the reaction HF* → F* + H* on Si-terminated Mo3Si(110) precovered with 17.7 F per nm² (1.35 nm² cell) was studied in rev-vdW-DF2 (remark: not checked against measurements; the surface itself rearranges; the layer rearranges into a higher form than its reference, and a lower one may exist), where its ΔE of reaction with adsorbates at infinite separation equals 0.34 eV.